r2SCAN+D4 gives BaZnOS [P6_3mc, hexagonal] (remark: without LO-TO splitting) an ω_max(Γ) of 611 1/cm.